* tetragonal CaCuAsF (space group P4/nmm): PET-MAD-S 1.6 (machine-learned potential) C44 42.66 GPa, νH 0.310, longitudinal wave velocity of the polycrystalline aggregate 4.759 km s⁻¹, shear sound speed (polycrystalline) 2.498 km s⁻¹, elastic Debye temperature θD 327.6 K
* Nb3Ta5 (space group P4/mmm): MACE-MPA-0 (machine-learned potential) C44 18.54 GPa, νH 0.433, longitudinal wave velocity of the polycrystalline aggregate 4.003 km s⁻¹, shear sound speed (polycrystalline) 1.374 km s⁻¹, elastic Debye temperature θD 176.6 K
* tetragonal intermetallic Mn3Al4 (space group I4/mmm): PET-OMat-S (machine-learned potential) C44 152.7 GPa, νH 0.261
* tetragonal intermetallic Nb2Ru (space group I4/mmm): PET-OMAD-S (machine-learned potential) C44 62.94 GPa, νH 0.375, longitudinal wave velocity of the polycrystalline aggregate 5.355 km s⁻¹, shear sound speed (polycrystalline) 2.394 km s⁻¹, elastic Debye temperature θD 317.7 K
* trigonal cesium rubidium palladium silicide (CsRbPdSi2) (space group P3m1): PET-OMat-S (machine-learned potential) C44 1.94 GPa, νH 0.304
* tetragonal intermetallic Ti4NiAg (space group P4/mmm): PET-OMat-S (machine-learned potential) C44 74.25 GPa, νH 0.301, longitudinal wave velocity of the polycrystalline aggregate 5.593 km s⁻¹, shear sound speed (polycrystalline) 2.983 km s⁻¹, elastic Debye temperature θD 393.6 K
* cubic Li4HF3 (space group Pm-3m): WC C44 59.05 GPa, νH 0.175, longitudinal wave velocity of the polycrystalline aggregate 7.747 km s⁻¹, shear sound speed (polycrystalline) 4.863 km s⁻¹, elastic Debye temperature θD 791.1 K
* tetragonal indium gold antimonide (In3AuSb4) (space group P4/mmm): PET-MAD-S 1.6 (machine-learned potential) C44 8.40 GPa, νH 0.337, longitudinal wave velocity of the polycrystalline aggregate 3.120 km s⁻¹, shear sound speed (polycrystalline) 1.549 km s⁻¹, elastic Debye temperature θD 172.7 K
* trigonal In4NP2As (space group P3m1): MACE-MPA-0 (machine-learned potential) C44 19.57 GPa, νH 0.334, estimated Vickers hardness (empirical correlation) 3.616 GPa, longitudinal wave velocity of the polycrystalline aggregate 4.306 km s⁻¹, shear sound speed (polycrystalline) 2.148 km s⁻¹, elastic Debye temperature θD 247.4 K
* cubic lanthanum nitride (LaN) (space group Fm-3m), fixed ThN cell: GGA-PBEsol C44 63.42 GPa, νH 0.307, longitudinal wave velocity of the polycrystalline aggregate 5.904 km s⁻¹, shear sound speed (polycrystalline) 3.115 km s⁻¹, elastic Debye temperature θD 404.6 K; vs experimental value: unstrained LaN (Fm-3m): Debye temperature 300 K (calorimetric)
* rhombohedral intermetallic CsLiInBi (space group R3m): PET-OMAD-S (machine-learned potential) C44 10.21 GPa, νH 0.242, longitudinal wave velocity of the polycrystalline aggregate 2.336 km s⁻¹, shear sound speed (polycrystalline) 1.363 km s⁻¹, elastic Debye temperature θD 136.6 K
* trigonal TiZr2S2Se4 (space group P3m1), at 0.5 GPa: rVV10 C44 12.74 GPa, νH 0.251
* trigonal vanadium lead oxide (V6Pb2O) (space group P-3m1): PET-MAD-S 1.6 (machine-learned potential) C44 67.30 GPa, νH 0.356, longitudinal wave velocity of the polycrystalline aggregate 4.506 km s⁻¹, shear sound speed (polycrystalline) 2.129 km s⁻¹, elastic Debye temperature θD 291.8 K
* tetragonal cesium strontium phosphide (CsSrP) (space group P4/nmm): MACE-MPA-0 (machine-learned potential) C44 6.65 GPa, νH 0.295, longitudinal wave velocity of the polycrystalline aggregate 3.077 km s⁻¹, shear sound speed (polycrystalline) 1.658 km s⁻¹, elastic Debye temperature θD 163.7 K
* tetragonal rubidium lithium gold hydride (Rb2LiAuH6) (space group I4/mmm): PET-MAD-S 1.6 (machine-learned potential) C44 17.00 GPa, νH 0.168, longitudinal wave velocity of the polycrystalline aggregate 2.923 km s⁻¹, shear sound speed (polycrystalline) 1.847 km s⁻¹, elastic Debye temperature θD 240.8 K
* rhombohedral CaYB2O6 (space group R-3): SevenNet-0 (machine-learned potential) C44 31.72 GPa, νH 0.342, longitudinal wave velocity of the polycrystalline aggregate 6.176 km s⁻¹, shear sound speed (polycrystalline) 3.023 km s⁻¹, elastic Debye temperature θD 433.9 K
* trigonal ordered Mg0.25Cd0.5Zn0.25Te (space group P3m1): PET-OMAD-S (machine-learned potential) C44 12.04 GPa, νH 0.341, longitudinal wave velocity of the polycrystalline aggregate 3.349 km s⁻¹, shear sound speed (polycrystalline) 1.645 km s⁻¹, elastic Debye temperature θD 172.5 K
* rhombohedral ordered Hg0.4Zn0.6S (space group R3m): Stillinger-Weber (force field) C44 22.37 GPa, νH 0.356, longitudinal wave velocity of the polycrystalline aggregate 4.638 km s⁻¹, shear sound speed (polycrystalline) 2.195 km s⁻¹, elastic Debye temperature θD 263.2 K
* hexagonal lutetium zinc germanide (LuZnGe) (space group P63/mmc), fixed LaZnGe cell: SevenNet-l3i5 (machine-learned potential) C44 5.52 GPa, νH 0.368, longitudinal wave velocity of the polycrystalline aggregate 2.760 km s⁻¹, shear sound speed (polycrystalline) 1.262 km s⁻¹, elastic Debye temperature θD 148.0 K
* tetragonal Rh4Cu2In2BC (space group I4/mmm): PET-OMat-S (machine-learned potential) C44 21.52 GPa, νH 0.364, longitudinal wave velocity of the polycrystalline aggregate 5.022 km s⁻¹, shear sound speed (polycrystalline) 2.320 km s⁻¹, elastic Debye temperature θD 325.3 K
* tetragonal intermetallic MnPt4Zn (space group P4/mmm): PET-OMat-S (machine-learned potential) (remark: not the ground state) C44 74.67 GPa, νH 0.344, longitudinal wave velocity of the polycrystalline aggregate 3.949 km s⁻¹, shear sound speed (polycrystalline) 1.925 km s⁻¹, elastic Debye temperature θD 261.3 K
* cubic intermetallic Nb2MoNi (space group Fm-3m), fixed Nb2MoRu cell: SOGGA11 C44 52.03 GPa, largest atomic spin magnetic moment 0.000 μ_B, νH 0.376, longitudinal wave velocity of the polycrystalline aggregate 5.117 km s⁻¹, shear sound speed (polycrystalline) 2.284 km s⁻¹, elastic Debye temperature θD 304.2 K
* trigonal indium gallium aluminum phosphide (InGaAlP3) (space group P3m1): GFN1-xTB (tight binding) C44 28.67 GPa, νH 0.301, estimated Vickers hardness (empirical correlation) 4.946 GPa, longitudinal wave velocity of the polycrystalline aggregate 5.614 km s⁻¹, shear sound speed (polycrystalline) 2.997 km s⁻¹, elastic Debye temperature θD 349.9 K
* Sr3TiGeO7 (space group I4mm): rigid-ion Morse (force field) C44 64.47 GPa, νH 0.289, longitudinal wave velocity of the polycrystalline aggregate 6.618 km s⁻¹, shear sound speed (polycrystalline) 3.603 km s⁻¹, elastic Debye temperature θD 512.3 K
* In2Al7 (space group P-31m): SevenNet-0 (machine-learned potential) C44 4.11 GPa, νH 0.475, longitudinal wave velocity of the polycrystalline aggregate 3.743 km s⁻¹, shear sound speed (polycrystalline) 0.816 km s⁻¹, elastic Debye temperature θD 104.0 K
* trigonal ordered In1.75Al0.25NP (space group P3m1): PET-OMat-S (machine-learned potential) C44 27.78 GPa, νH 0.314, estimated Vickers hardness (empirical correlation) 5.159 GPa, longitudinal wave velocity of the polycrystalline aggregate 4.932 km s⁻¹, shear sound speed (polycrystalline) 2.571 km s⁻¹, elastic Debye temperature θD 314.0 K
* trigonal ordered In0.5Ga0.25Al0.25N (space group P3m1): PET-OMAD-S (machine-learned potential) C44 56.18 GPa, νH 0.305, estimated Vickers hardness (empirical correlation) 10.34 GPa, longitudinal wave velocity of the polycrystalline aggregate 6.370 km s⁻¹, shear sound speed (polycrystalline) 3.372 km s⁻¹, elastic Debye temperature θD 475.1 K
* tetragonal intermetallic Mo4Ag (space group I4/m): EAM (force field) C44 100.5 GPa, νH 0.280, longitudinal wave velocity of the polycrystalline aggregate 5.659 km s⁻¹, shear sound speed (polycrystalline) 3.130 km s⁻¹, elastic Debye temperature θD 410.6 K
* tetragonal intermetallic Sc3Cd2In (space group P4/mmm): PET-OMat-S (machine-learned potential) C44 59.17 GPa, νH 0.302
* tetragonal intermetallic MnPdNiGa (space group I-4m2): PET-OMat-S (machine-learned potential) C44 78.46 GPa, νH 0.336, longitudinal wave velocity of the polycrystalline aggregate 4.757 km s⁻¹, shear sound speed (polycrystalline) 2.363 km s⁻¹, elastic Debye temperature θD 332.0 K
* tetragonal barium gold zinc germanide (BaAuZn2Ge) (space group I4mm): MACE-MPA-0 (machine-learned potential) C44 31.90 GPa, νH 0.327, longitudinal wave velocity of the polycrystalline aggregate 3.360 km s⁻¹, shear sound speed (polycrystalline) 1.704 km s⁻¹, elastic Debye temperature θD 201.0 K
* rhombohedral tin bismuth lead oxide (SnBi2PbO6) (space group R3): MACE-MPA-0 (machine-learned potential) C44 18.61 GPa, νH 0.391, longitudinal wave velocity of the polycrystalline aggregate 3.133 km s⁻¹, shear sound speed (polycrystalline) 1.324 km s⁻¹, elastic Debye temperature θD 174.6 K